Simulation summary

At the PBEsol on r2SCAN+rVV10 geometries level, a polar o-phase (Pca21) ZrO2 (001) film with 6 layers of metal ions and vacuum on both sides (c-polar, 1×2 cell, 2 OH⁻ on the +P face and 2 H⁺ on the −P face, 1 Sn-for-Zr per 53 Å² cell, dopants placed mid-slab) (remark: not checked against measurements; sensitive to the arrangement of H; its sign can depend on which middle layer the dopants took) shows a change in vacuum-level discontinuity on dopant incorporation (surface with positive polarization charge minus surface with negative polarization charge) of 0.12 eV.
At the r2SCAN+rVV10 level, a freestanding (101)-oriented tetragonal ZrO2 (P42/nmc) thin film with a thickness of 6 cation layers (indexed on a 3.6 × 3.6 × 5.2 Å cell, with 2 H2O taken up on each face, doped with 1 Al for Zr and 1 interstitial H per 45 Å² cell, dopants in the second cation layer) (remark: not checked against measurements; sensitive to the arrangement of H) shows a change in E_vac(dopant side) − E_vac(far side) due to doping of -0.09 eV.
According to LDA on r2SCAN+rVV10 geometries, a vacuum-separated Hf0.5Zr0.5O2 (-111) slab containing 6 cation layers and constructed from the monoclinic structure (space group P21/c) (Hf and Zr in alternate planes, with 2 H2O taken up on each face, doped with 1 Ge for Hf per 44 Å² cell, dopants in the middle layers) (remark: not checked against measurements; sensitive to the arrangement of H; its sign can depend on which middle layer the dopants took) has a vacuum-level step of the doped film minus that of the undoped film (each as the originally higher-level face minus the other) of 0.02 eV.
At the LDA on r2SCAN+rVV10 geometries level, a polar o-phase (Pca21) Hf0.5Zr0.5O2 (100) film with 6 layers of metal ions and vacuum on both sides (polar direction c, Hf and Zr on alternate planes, 1×2 cell, adsorbate-free, 2 Sm on the Hf sublattice with 1 O vacancy per 51 Å² cell, dopants in the innermost layers) (remark: not checked against measurements; the doped film is only metastable; includes a rearrangement of a face; its sign can depend on which middle layer the dopants took) shows a vacuum-level step of the doped film minus that of the undoped film (each as the originally higher-level face minus the other) of -0.42 eV.
According to r2SCAN+rVV10, a freestanding (101)-oriented tetragonal ZrO2 (P42/nmc) thin film with a thickness of 6 cation layers (indexed on a 3.6 × 3.6 × 5.2 Å cell, with 2 H2O taken up on each face, doped with 2 Gd for Zr and 1 O vacancy per 45 Å² cell, dopants in the outermost cation layer) (remark: not checked against measurements; sensitive to the arrangement of H) has a change in E_vac(dopant side) − E_vac(far side) due to doping of -1.23 eV.
At the r2SCAN on r2SCAN+rVV10 geometries level, a substrate-free film of 7 cation layers cut parallel to (0001) from a wurtzite-type ZnO crystal (P63mc) (2×2 cell, with 2 × (OH⁻ added on the positive face and H⁺ added on the negative face), doped with 1 In for Zn and 1 N for O per 36 Å² cell, dopants in the middle layers) (remark: not checked against measurements; sensitive to the arrangement of H; its sign can depend on which middle layer the dopants took) shows a change in vacuum-level discontinuity on dopant incorporation (surface with positive polarization charge minus surface with negative polarization charge) of -0.45 eV.
According to LDA on r2SCAN+rVV10 geometries, a polar o-phase (Pca21) ZrO2 (111) film with 6 layers of metal ions and vacuum on both sides (polar axis along c, 1×2 supercell (92 Å²) with 2 OH⁻ adsorbed on the positive surface and 2 H⁺ on the negative surface, 2 La substituting for Zr and 1 oxygen vacancy, dopants in the outermost cation layer of the negative polar surface) (remark: not checked against measurements; includes a lasting rearrangement of the host; sensitive to the arrangement of H) has a change in vacuum-level discontinuity on dopant incorporation (surface with positive polarization charge minus surface with negative polarization charge) of 0.55 eV.
At the r2SCAN on r2SCAN+rVV10 geometries level, a freestanding (101)-oriented tetragonal ZrO2 (P42/nmc) thin film with a thickness of 6 cation layers (indexed on a 3.6 × 3.6 × 5.2 Å cell, with 2 H2O taken up on each face, doped with 1 Ge for Zr per 45 Å² cell, dopants in the outermost cation layer) (remark: not checked against measurements; sensitive to the arrangement of H) shows a change in E_vac(dopant side) − E_vac(far side) due to doping of 0.34 eV.
At the r2SCAN+rVV10 level, a polar o-phase (Pca21) HfO2 (111) film with 6 layers of metal ions and vacuum on both sides (polar axis [001], (1×2) surface cell of 90 Å² with 2 × (OH⁻ adsorbed on the P+ surface, H⁺ on the P− surface) and 2 Y_Hf + 1 V_O, dopants at the slab center) (remark: not checked against measurements; sensitive to the arrangement of H; its sign can depend on which middle layer the dopants took) shows a change in vacuum-level discontinuity on dopant incorporation (surface with positive polarization charge minus surface with negative polarization charge) of -0.43 eV.
At the r2SCAN+rVV10 level, a free-standing (100) film of 6 cation layers cut from polar orthorhombic (Pca21) Hf0.5Zr0.5O2 (polar axis c, Hf and Zr in alternate planes, 1×2 cell, bare, doped with 1 Ba for Hf and 1 O vacancy per 51 Å² cell, dopants in the middle layers) (remark: not checked against measurements; its sign can depend on which middle layer the dopants took) shows a vacuum-level step of the doped film minus that of the undoped film (each as the originally higher-level face minus the other) of -0.86 eV.
According to r2SCAN+rVV10, a polar o-phase (Pca21) ZrO2 (001) film with 6 layers of metal ions and vacuum on both sides (polar axis along c, 1×2 supercell (53 Å²) with 2 OH⁻ adsorbed on the positive surface and 2 H⁺ on the negative surface, 2 Lu substituting for Zr and 1 oxygen vacancy, dopants in the outermost cation layer of the negative polar surface) (remark: not checked against measurements; sensitive to the arrangement of H) has a change in vacuum-level discontinuity on dopant incorporation (surface with positive polarization charge minus surface with negative polarization charge) of -0.82 eV.
At the r2SCAN+rVV10 level, a freestanding (101)-oriented tetragonal HfO2 (P42/nmc) thin film with a thickness of 6 cation layers (indexed on a 3.6 × 3.6 × 5.2 Å cell, with 2 H2O taken up on each face, doped with 1 Ti for Hf per 45 Å² cell, dopants in the outermost cation layer at the face with the lower vacuum level before doping) (remark: not checked against measurements; includes the doped film's leaving its phase; sensitive to the arrangement of H) shows a vacuum-level step of the doped film minus that of the undoped film (each as the originally higher-level face minus the other) of 1.66 eV.
At the PBEsol on r2SCAN+rVV10 geometries level, a free-standing (001) film of 6 cation layers cut from polar orthorhombic (Pca21) Hf0.5Zr0.5O2 (polar axis c, Hf and Zr in alternate planes, 1×2 cell, with 2 × (OH⁻ added on the positive face and H⁺ added on the negative face), doped with 2 Nd for Hf and 1 O vacancy per 53 Å² cell, dopants in the middle layers) (remark: not checked against measurements; the doped film is only metastable; includes a rearrangement of a face; sensitive to the arrangement of H; its sign can depend on which middle layer the dopants took) shows a change in vacuum-level discontinuity on dopant incorporation (surface with positive polarization charge minus surface with negative polarization charge) of -1.11 eV.
According to r2SCAN on r2SCAN+rVV10 geometries, a polar o-phase (Pca21) HfO2 (111) film with 6 layers of metal ions and vacuum on both sides (1×2 slab, polar direction c, coverage of 2 OH⁻ (positive face) and 2 H⁺ (negative face) per 90 Å² cell, 1 substitutional Si per cell on the Hf sublattice in the positive face's first cation plane) (remark: not checked against measurements; sensitive to the arrangement of H) has a change in vacuum-level discontinuity on dopant incorporation (surface with positive polarization charge minus surface with negative polarization charge) of 0.21 eV.
According to r2SCAN+rVV10, a freestanding (101)-oriented tetragonal HfO2 (P42/nmc) thin film with a thickness of 6 cation layers (indexed on a 3.6 × 3.6 × 5.2 Å cell, with 2 H2O taken up on each face, doped with 2 La for Hf and 1 O vacancy per 45 Å² cell, dopants in the second cation layer at the face with the lower vacuum level before doping) (remark: not checked against measurements; sensitive to the arrangement of H) has a vacuum-level step of the doped film minus that of the undoped film (each as the originally higher-level face minus the other) of 0.20 eV.
According to r2SCAN+rVV10, a polar o-phase (Pca21) Hf0.5Zr0.5O2 (001) film with 6 layers of metal ions and vacuum on both sides (polar axis c, Hf and Zr in alternate planes, 1×2 cell, with 2 × (OH⁻ added on the positive face and H⁺ added on the negative face), doped with 1 N for O and 1 F for O per 53 Å² cell, dopants in the outermost cation layer at the polarization's negative face) (remark: not checked against measurements; sensitive to the arrangement of H) has a change in vacuum-level discontinuity on dopant incorporation (surface with positive polarization charge minus surface with negative polarization charge) of -0.84 eV.